Simulation summary

Calculations on the fluorine-on-oxygen substitutional defect in InGaZnO4 (amorphous, 3 K/ps cooling) (original O-site coordination: 1 Ga + 3 Zn at 1.85, 2.03, 2.07 and 2.09 Å, respectively) with HSE06 (relaxed in HSE06) (remark: a learned potential made the glass; not checked against measurements; one site in one model) yield a Fermi level, counted upwards from the conduction band minimum, at which the ion takes two electrons and parts into a neutral O vacancy and a distant ion (charge +1) of 0.89 eV.
Calculations on O-site F in amorphous Ga-Zn mixed oxide ([Ga]:[Zn] = 5:1) (O site, d(O–Ga) = 1.90, 1.92 Å and d(O–Zn) = 2.01, 2.12 Å in the pristine structure) with HSE (remark: a learned potential made the glass; not checked against measurements; one site in one model; includes a lasting rearrangement of the glass) yield a Fermi level, counted upwards from the conduction band minimum, at which the ion takes two electrons and parts into a neutral O vacancy and a distant ion (charge +1) of 0.37 eV.